DFT results

r2SCAN meta-GGA predicts that CuZn2AlSe4 (space group I-4) has a net moment of 0.00 μB per atom.